DFT results

According to optB86b-vdW, monoclinic PtSnTi₂Se₈ in P2/m has a calculated band gap of 0.00 eV.